In2Ga3As4Sb in R3m, -2% biaxial strain in the (0001) plane / GFN1-xTB (tight binding) / average volume per atom 25 Å³ per atom
LaCu4In in F-43m, +2% biaxial strain in the (001) plane / vdW-DF3-opt1 / average volume per atom 17 Å³ per atom
Cu2ZrTe3 in C2/m / MACE-MPA-0 (machine-learned potential) / average volume per atom 26 Å³ per atom
ZrNbRuC in P-6m2 / r²SCAN / average volume per atom 15 Å³ per atom
Sc2InGaN4 in P3m1, +0.8% uniaxial strain along [0001] / optB88-vdW / average volume per atom 14 Å³ per atom
Al6AsSb5 in Pmm2 / r²SCAN / average volume per atom 28 Å³ per atom
Cs3RbH4Se4 in P1 / r²SCAN / average volume per atom 33 Å³ per atom
MgHgS2 in Pmn21 / GGA-PBEsol / average volume per atom 24 Å³ per atom